Simulation summary

Calculations on Al2Me6 adsorbed on α-cristobalite SiO2(101) with 4.9 single silanols per nm² (coverage 0.61 per nm², intact) with rev-vdW-DF2//r²SCAN+rVV10 (remark: the same calculation in r2SCAN+rVV10 missed its lab check; partly dissociated, with a bond stretched by over 18%) yield an adsorption energy, defined as E(adsorbate/surface) − E(surface) − E(free adsorbate) of -0.62 eV.

Calculations on BH3 on the 2×1 reconstructed Si(100) surface terminated by one H per dimer atom (coverage 0.85 per nm², intact) with HSE06-D3//r²SCAN+rVV10 (remark: not checked against measurements; counts from the monomer, though the vapour can be largely dimers) yield an adsorption energy, defined as E(adsorbate/surface) − E(surface) − E(free adsorbate) of -0.93 eV.

With HSE06-D3//r²SCAN+rVV10, we obtain for trisilylamine adsorbed on fluorinated α-Al2O3(0001), with 15.3 bridging F per nm² (coverage 0.73 per nm², intact) (remark: not checked against measurements) an adsorption energy, defined as E(adsorbate/surface) − E(surface) − E(free adsorbate) of -0.58 eV.